DFT results

InGaZnO4 (amorphous, quench rate = 270 K/ps), Ga atom (bonded to 4 O; 3.98 Å from the defect) at an O vacancy (charge +2; the missing O was bonded to 1 In, 1 Ga and 2 Zn; nearest metals In at 2.2 Å, Ga at 2.4 Å, Zn at 2.4 Å, Zn at 2.5 Å and In at 3.6 Å)
functional: LAK on r²SCAN geometries
remark: such values missed their lab check; a learned potential made the glass
⁷¹Ga quadrupole coupling C_Q (eQV_zz/h): 4.8 MHz